Computed values

Task: estimate the PBEsol on HSE06 geometries result for Tc at the Si position (Tc_Si) in β-Si₃N₄ (charge 0, spin 1/2, about Cs symmetry, nucleus: Si with 4 N at 1.72 to 1.73 Å, 5.32 Å from the atom with the most spin, mean of 2 alike).
Answer: spin-up minus spin-down electron count in the atom's Voronoi cell 0.001 electrons

Task: estimate the HSE06 hybrid DFT result for Tc at the Zr position (Tc_Zr) in monoclinic ZrO₂ (charge -1, spin 1, about C1 symmetry, nucleus: Zr with 7 O at 2.06 to 2.28 Å, 3.34 Å from the atom with the most spin).
Answer: spin-up minus spin-down electron count in the atom's Voronoi cell 0.005 electrons, s-orbital spin population in the atom's PAW sphere 0.002 electrons and d-orbital spin population in the atom's PAW sphere 0.004 electrons

Task: estimate the r2SCAN on HSE06 geometries result for a Si vacancy complexed with vanadium at the Si position in 4H-SiC (4H polytype, charge -1, spin 1, on the hexagonal site of Si and the quasi-cubic site of Si, about Cs symmetry, nucleus: Si with 4 C at 1.83 to 1.90 Å, 3.7 Å from the atom with the most spin, mean of 2 alike).
Answer: spin-up minus spin-down electron count in the atom's Voronoi cell 0.001 electrons

Task: estimate the HSE06 hybrid DFT result for Ge on Si's site next to interstitial Cu in α-quartz SiO2 (space group P3221) (charge +2, spin 1/2, about C1 symmetry, nucleus: Si with 4 O at 1.57 to 1.69 Å, 2.75 Å from the atom with the most spin).
Answer: spin-up minus spin-down electron count in the atom's Voronoi cell -0.001 electrons and d-orbital spin population in the atom's PAW sphere -0.001 electrons

Task: estimate the r2SCAN on HSE06 geometries result for a Ti–Al defect pair (Ti_Hf–Al_Hf) in ferroelectric orthorhombic HfO₂ (charge 0, spin 1/2, about C1 symmetry, nucleus: Hf with 7 O at 2.02 to 2.26 Å, 2.23 Å from the atom with the most spin) (remark: a lower, rearranged state exists; the electron may be partly the host's own).
Answer: spin-up minus spin-down electron count in the atom's Voronoi cell -0.007 electrons

Q: What does r2SCAN on HSE06 geometries give for a W–Ga defect pair (W_Hf–Ga_Hf) in HfZrO₄ (space group Pc, #7) (polar orthorhombic phase, Hf and Zr in alternate (001) planes, charge 0, spin 1/2, about C1 symmetry, nucleus: Zr with 7 O at 2.06 to 2.27 Å, 3.39 Å from the atom with the most spin)?
A: The spin-up minus spin-down electron count in the atom's Voronoi cell is 0.009 electrons.

Q: What does HSE06 hybrid DFT give for a vacancy–Si defect pair (V_Hf–Si_Hf) in zircon-type HfSiO₄ (charge -1, spin 1/2, about C1 symmetry, nucleus: Hf with 8 O at 1.98 to 2.36 Å, 2.36 Å from the atom with the most spin)?
A: The spin-up minus spin-down electron count in the atom's Voronoi cell is -0.008 electrons, the p-projected spin magnetization within the atom's PAW sphere is -0.001 electrons and the d-orbital spin population in the atom's PAW sphere is -0.008 electrons.

Task: estimate the PBEsol on HSE06 geometries result for a substitutional Mn impurity (Mn_Ge) in Ge (at the measured lattice, charge -2, spin 5/2, about Td symmetry, nucleus: Ge with 3 Ge at 2.43 to 2.44 Å and 1 Mn at 2.46 Å, 2.46 Å from the atom with the most spin, mean of 4 alike).
Answer: spin-up minus spin-down electron count in the atom's Voronoi cell 0.031 electrons

Task: estimate the HSE06 hybrid DFT result for Sc at the Sn position (Sc_Sn) in rutile SnO₂ (charge 0, spin 1/2, about Cs symmetry, nucleus: Sn with 6 O at 2.04 to 2.07 Å, 4.71 Å from the atom with the most spin).
Answer: spin-up minus spin-down electron count in the atom's Voronoi cell 0.000 electrons

Q: What does r2SCAN on HSE06 geometries give for Au at an interstitial site (Auᵢ) in GaN (charge +2, spin 1/2, about Cs symmetry, nucleus: Au with 2 N at 1.90 to 2.08 Å and 2 Ga at 2.33 to 2.42 Å, part of the defect, 1.9 Å from the atom with the most spin)?
A: The spin-up minus spin-down electron count in the atom's Voronoi cell is 0.107 electrons.

Q: What does PBEsol on HSE06 geometries give for In on P's site in zinc-blende InP (space group F-43m) (charge +1, spin 3/2, about Td symmetry, nucleus: In with 4 In at 2.84 to 2.85 Å, part of the defect and with the most spin)?
A: The spin-up minus spin-down electron count in the atom's Voronoi cell is 0.797 electrons.

Q: What does r2SCAN on HSE06 geometries give for C on Si's site next to Te on Si's site in diamond cubic Si (space group Fd-3m) (charge +1, spin 1/2, about C3v symmetry, nucleus: Si with 4 Si at 2.34 to 2.41 Å, 3.76 Å from the atom with the most spin, mean of 6 alike) (remark: sensitive to the k-mesh)?
A: The spin-up minus spin-down electron count in the atom's Voronoi cell is 0.010 electrons.

Q: What does DD-PBE0 on HSE06 geometries give for a Sb–P defect pair (Sb_Si–P_Ge) in zinc-blende SiGe (space group F4̄3m, #216) (an ordered alloy, charge +1, spin 1/2, about C3v symmetry, nucleus: Si with 4 Ge at 2.40 Å, 5.83 Å from the atom with the most spin, mean of 3 alike)?
A: The spin-up minus spin-down electron count in the atom's Voronoi cell is 0.014 electrons.

Q: What does DD-PBE0 on HSE06 geometries give for an Y–Ti defect pair (Y_Al–Ti_Al) in AlN (charge -1, spin 1, about Cs symmetry, nucleus: Ti with 5 N at 2.04 to 2.69 Å, part of the defect and with the most spin)?
A: The spin-up minus spin-down electron count in the atom's Voronoi cell is 1.502 electrons.

Task: estimate the PBEsol on HSE06 geometries result for a vacancy–Si defect pair (V_B–Si_B) in c-BN (charge +1, spin 3/2, about Cs symmetry, nucleus: Si with 4 N at 1.65 to 1.71 Å, part of the defect, 4.03 Å from the atom with the most spin).
Answer: spin-up minus spin-down electron count in the atom's Voronoi cell 0.007 electrons

Task: estimate the DD-PBE0 on HSE06 geometries result for Rh at the Al position (Rh_Al) in α-Al₂O₃ (space group R3̄c, #167) (charge -2, spin 1, about C3 symmetry, nucleus: Rh with 6 O at 2.13 to 2.27 Å, part of the defect and with the most spin).
Answer: spin-up minus spin-down electron count in the atom's Voronoi cell 1.650 electrons

Task: estimate the PBEsol on HSE06 geometries result for Sc on La's site in hexagonal La2O3 (space group P-3m1) (charge +1, spin 1/2, about Cs symmetry, nucleus: La with 7 O at 2.33 to 2.71 Å, 5.25 Å from the atom with the most spin, mean of 2 alike).
Answer: spin-up minus spin-down electron count in the atom's Voronoi cell 0.001 electrons

Task: estimate the DD-PBE0 on HSE06 geometries result for Si on Ga's site next to interstitial H in zinc-blende GaAs (space group F-43m) (charge +1, spin 1/2, about C3v symmetry, nucleus: Si with 1 H at 1.54 Å and 3 As at 2.36 Å, part of the defect, 3.4 Å from the atom with the most spin) (remark: this charge is never the stable one).
Answer: spin-up minus spin-down electron count in the atom's Voronoi cell 0.129 electrons

Task: estimate the PBEsol on HSE06 geometries result for a N–Hf defect pair (N_O–Hf_Y) in cubic Y₂O₃ (charge -1, spin 1/2, on the Y site with 6 O at a mean 2.28 Å, about C1 symmetry, nucleus: Y with 6 O at 2.24 to 2.38 Å, 3.81 Å from the atom with the most spin).
Answer: spin-up minus spin-down electron count in the atom's Voronoi cell 0.116 electrons

Task: estimate the DD-PBE0 on HSE06 geometries result for Co at the Ti position (Co_Ti) in anatase TiO₂ (space group I4₁/amd, #141) (charge -2, spin 3/2, about C2 symmetry, nucleus: Co with 6 O at 2.02 to 2.13 Å, part of the defect and with the most spin).
Answer: spin-up minus spin-down electron count in the atom's Voronoi cell 2.685 electrons

Q: What does HSE06 hybrid DFT give for a C–C defect pair (C_N–C_N) in sinoite (Si₂N₂O) (charge 0, spin 1, about C1 symmetry, nucleus: Si with 1 O at 1.63 Å, 2 N at 1.72 to 1.73 Å and 1 C at 1.80 Å, 3.55 Å from the atom with the most spin)?
A: The spin-up minus spin-down electron count in the atom's Voronoi cell is 0.018 electrons, the s-orbital spin population in the atom's PAW sphere is -0.004 electrons, the p-projected spin magnetization within the atom's PAW sphere is -0.005 electrons and the d-orbital spin population in the atom's PAW sphere is 0.010 electrons.